Computed values

Q: What does LDA give for monoclinic MoMnSe<sub>4</sub> (C2/m, #12)?
A: The magnetization M is 0.35 μ_B/atom.

Q: What does LDA give for monoclinic BaAg<sub>2</sub>GeSSe<sub>3</sub> (Cm, #8) (remark: doubtful: it includes the strain energy of another functional's geometry)?
A: The E<sub>f</sub> is -0.69 eV/atom.